First-principles data

In experiments on CdSO4 (rhombic, Pmn21), the density is 4.69 g/cm³. We ran HSE06 on CdSO4 (cadmium sulfate) (space group Cmcm, orthorhombic) and found that its computed least direct gap is 5.33 eV, its density is 4.29 g/cm³ and its energy above competing phases is -79 meV/atom. We ran HSE06 on ilmenite-type manganese metagermanate and found that its computed least direct gap is 3.60 eV and its computed band gap with spin-orbit coupling is 3.50 eV.